DFT results

Ir self-diffusion along the Σ5 (001) twist grain boundary in fcc Ir
functional: r2SCAN meta-GGA
remark: this method missed its lab check; may depend on the cell's width
Ir self-interstitial Em ∥ [310]: 0.87 eV
Ir self-interstitial Em ∥ [1̄30]: 0.87 eV